First-principles data

At the r2SCAN meta-GGA level, tetragonal Sc4CON2 [I4/mmm] shows a Sc 3d PDOS at E_F (states/eV/Sc atom) of 0.014, a C 2p PDOS at E_F (states/eV/C atom) of 0.038, an O 2p PDOS at E_F (states/eV/O atom) of 0.002 and a N 2p PDOS at E_F (states/eV/N atom) of 0.006.
According to r2SCAN meta-GGA, triclinic Co3Ni2Ir6 [P-1] has a max. atomic-sphere spin moment m_s of 2.03 Bohr magnetons.
According to r2SCAN meta-GGA, tetragonal MgFe4Ge6 [I-42m] has a principal component of the electric field gradient at the magnesium site of 1.63 ×10²¹ V/m², an asymmetry parameter of the electric field gradient at Mg of 0.21, a Mg quadrupolar coupling constant C_Q (absolute value) of 7.86 MHz, a Mg NQR frequency ν_NQR (highest line) of 2.34 MHz, a principal component of the electric field gradient at the iron site of 2.41 ×10²¹ V/m² and an asymmetry parameter of the electric field gradient at Fe of 0.01.
According to r2SCAN+U+rVV10, CsCuCo2Cl6 [C2/c] has a ⟨q_Bader⟩(Cs) of 0.88 e, a ⟨q_Bader⟩(Cu) of 0.68 e, a ⟨q_Bader⟩(Co) of 1.23 e and a ⟨q_Bader⟩(Cl) of -0.67 e.
At the r2SCAN meta-GGA level, Sc2Co2Zn15 [R-3m] shows a net magnetization of 0.00 Bohr magnetons per atom.
According to r2SCAN meta-GGA, monoclinic Hf2TiNi3PdAs4 [Pm] has a formation energy of -0.78 eV atom⁻¹.
According to r2SCAN meta-GGA, monoclinic Ca2Pd2Al [C2/c] has a formation energy of -0.79 eV atom⁻¹.
According to r2SCAN+rVV10, orthorhombic Cs8Sb2Te [Immm] has a principal component of the electric field gradient at the antimony site of -5.39 ×10²¹ V/m², an asymmetry parameter of the electric field gradient at Sb of 0.04, a Sb quadrupolar coupling constant C_Q (absolute value) of 70.8 MHz, a Sb NQR frequency ν_NQR (highest line) of 21.2 MHz, a principal component of the electric field gradient at the tellurium site of 8.40 ×10²¹ V/m² and an asymmetry parameter of the electric field gradient at Te of 0.04.
According to r2SCAN meta-GGA, rhombohedral HgIn4SnS8 [R3m] has a mean energy of the filled tin 5s states measured from the Fermi level of -5.42 eV, a 5p-projected electron count per Sn site in the occupied bands of 1.7, a 3p-projected electron count per S site in the occupied bands of 4.7 and a mean energy of the filled sulfur 3p states measured from the Fermi level of -3.81 eV.
According to r2SCAN+rVV10, 1T-Ta2CS2 has an optical reflectivity R at 450 nm of 33 %, an optical reflectivity R at 550 nm of 27 %, an optical reflectivity R at 633 nm of 22 % and an optical reflectivity R at 650 nm of 26 %.
According to r2SCAN meta-GGA, tetragonal MnPtZnGa [I-4m2] has an imaginary part of the dielectric constant due to interband transitions at 0.5 eV of 39, an imaginary part of the dielectric constant due to interband transitions at 0.75 eV of 37, an imaginary part of the dielectric constant due to interband transitions at 1 eV of 32, an imaginary part of the dielectric constant due to interband transitions at 1.25 eV of 23, an imaginary part of the dielectric constant due to interband transitions at 1.5 eV of 23 and an imaginary part of the dielectric constant due to interband transitions at 2 eV of 24.
According to r2SCAN+rVV10, tetragonal CaLa2Bi2 [P4/mbm] has an optical absorption per unit volume of a small spherical particle in water between 400 and 700 nm of 12 μm²/μm³ and an optical absorption per unit volume of a small spherical particle in water between 700 and 1350 nm of 5.6 μm²/μm³.
At the r2SCAN+rVV10 level, orthorhombic GaCl2 [Pnna] shows an elastic modulus c44 of 4.2 GPa, an elastic modulus c55 of 5.7 GPa and an elastic modulus c66 of 10.7 GPa.
At the r2SCAN meta-GGA level, orthorhombic Ti3MoRu [Cmcm] shows a D(E_F) of 0.82 per eV per atom.
At the r2SCAN meta-GGA level, Suzuki-type Li6MgBr8 [Fm-3m] shows a ratio of bulk modulus to shear modulus of 1.54, a longitudinal wave velocity of 3.62 km/s, a transverse speed of sound of 2.14 km/s, a v_m of 2.37 km/s, a θ_D of 251 K and a κ_min of 0.56 W/mK.
According to r2SCAN meta-GGA, Tl2RuW3O12 [C2/m] has an electron effective mass m_n* (density of states) of 2.6 mₑ, an effective DOS N_c (T = 300 K) of 1.1e+20 per cm³, a separation between the lowest conduction band and the next one of the same spin of 0.03 eV, a hole eff. mass of 8.1 mₑ, a m*_DOS,h of 9.2 mₑ and an effective valence band density of states (300 K) of 7e+20 per cm³.
According to r2SCAN meta-GGA, Ba2InAlO5 [Imma] has an incompressibility of 114 GPa.
According to r2SCAN+rVV10, cubic Rb2NaScI6 [Fm-3m] has a formation energy of -1.53 eV atom⁻¹.
According to r2SCAN+rVV10, monoclinic TlCdScTe3 [P2_1/m] has a normalized first moment of the occupied Sc 3d projected density of states about the VBM of -2.21 eV, a 5s-projected electron count per Te site in the occupied bands of 1.8, a normalized first moment of the occupied Te 5s projected density of states about the VBM of -10.99 eV, a 5p-projected electron count per Te site in the occupied bands of 4.7 and a normalized first moment of the occupied Te 5p projected density of states about the VBM of -2.33 eV.
According to r2SCAN+rVV10, orthorhombic Na8Bi2Te [Immm] has a CBM effective mass of 0.09 mₑ.
According to r2SCAN meta-GGA, orthorhombic Ir5Ga6 [Immm] has a bare plasma frequency ω_pl of 4.62 eV, an rms band velocity at the Fermi level of 6.41 ×10⁵ m/s, a ρ_0λ product of 16.6 ×10⁻¹⁶ Ω m², a lowest free-carrier plasma energy of 3.32 eV, a largest principal plasma frequency of 5.99 eV and a ρλ product along the best axis of 9.55 ×10⁻¹⁶ Ω m².
According to r2SCAN meta-GGA, tetragonal Ba2RhO3F [P4/nmm] has a 5p-projected electron count per Ba site in the occupied bands of 5.9, a normalized first moment of the occupied Ba 5p projected density of states about the VBM of -12.60 eV, a 4d-projected electron count per Rh site in the occupied bands of 7.3, a normalized first moment of the occupied Rh 4d projected density of states about the VBM of -2.95 eV, a 2p-projected electron count per O site in the occupied bands of 5.0 and a normalized first moment of the occupied O 2p projected density of states about the VBM of -3.76 eV.
At the r2SCAN meta-GGA level, rhombohedral Sr3AgSbO6 [R-3c] shows an elastic modulus c11 of 163 GPa, an elastic modulus c12 of 74.4 GPa, an elastic modulus c13 of 58.0 GPa, an elastic modulus c33 of 218 GPa, an elastic modulus c44 of 46.8 GPa and an elastic modulus c14 of -6.1 GPa.
According to r2SCAN meta-GGA, hexagonal Mg3Pt [P6_3cm] has a mean ε2 over 800–2500 nm (interband only, no Drude term) of 33.
According to r2SCAN+U, K2NiF4-type SrLaCoO4 [I4mm] has a formation energy of -2.72 eV atom⁻¹.
At the r2SCAN meta-GGA level, Al2CrS4 [P-1] shows a principal component of the electric field gradient at the aluminum site of -0.33 ×10²¹ V/m², an asymmetry parameter of the electric field gradient at Al of 0.60, an Al quadrupolar coupling constant C_Q (absolute value) of 1.15 MHz, an Al NQR frequency ν_NQR (highest line) of 0.326 MHz, a principal component of the electric field gradient at the chromium site of -3.31 ×10²¹ V/m² and an asymmetry parameter of the electric field gradient at Cr of 0.20.
According to r2SCAN+rVV10, Pb(NH3)2F2 [C2/m] has a cell volume per atom of 10.8 Å^3/atom.
According to r2SCAN+rVV10, orthorhombic Ba2MnTe3 [Pnma] has a ⟨q_Bader⟩(Ba) of 1.41 e, a ⟨q_Bader⟩(Mn) of 0.90 e and a ⟨q_Bader⟩(Te) of -1.24 e.
At the r2SCAN+U+rVV10 level, Rb2MnCl6 [Fm-3m] shows an E(VB) − E(VB−1) in the spin channel of the valence-band maximum of 0.00 eV.
According to r2SCAN meta-GGA, tetragonal MgRh2Sn2 [P4/mbm] has an incompressibility of 133 GPa.
According to r2SCAN meta-GGA, Y6P3Se2S [C2/m] has a color coordinate L* of 44, a colour parameter a* of -9, a colour coordinate b* of -20 and a colour coordinate C* (CIELAB) of 21.
At the r2SCAN+rVV10 level, monoclinic Sr6IrPd [C2/m] shows a D(E_F) of 0.54 per eV per atom.